Sb9Se4S2 (space group P-1) by AM05 (remark: doubtful: it includes the strain energy of another functional's geometry) -> formation energy from the elements -0.1 eV per atom
TiVFeCo (space group F-43m), -0.8% biaxial strain in the (001) plane by r²SCAN -> ρ_calc 7.097 g/cm3, avg. NN distance rNN 2.532 Å, d_min(V–first shell) 2.532 Å, largest V–ligand distance in the first coordination shell 2.532 Å, εzz (z normal to the (001) plane) 0.533 %
ilmenite NiTiO3 (space group R-3), at 4 GPa by PBEsol -> calculated band gap 0.7 eV
Cu2YAs2Te2O4 (space group I4/mmm) by SG4 -> density of states within about 0.4 eV of the Fermi energy 0.183 states/eV per atom